We ran r2SCAN+rVV10 on a free-standing (001) film of 6 cation layers cut from tetragonal (P42/nmc) HfO2 (indexed on a 3.6 × 3.6 × 5.2 Å cell, with 4 H2O taken up on each face per 25 Å² cell) (remark: not checked against measurements; it may have no barrier to the lower form; only metastable) and found that its total energy referenced to the bulk monoclinic (P21/c) crystal and isolated H$_{2}$O molecules at T = 0 K is -109.5 meV per cation and its energy relative to the most stable structure found for this film is 134 meV per cation.